Calculated properties

DFT-PBE gives LiPt [P-6m2] a formation energy of -0.62 eV/atom.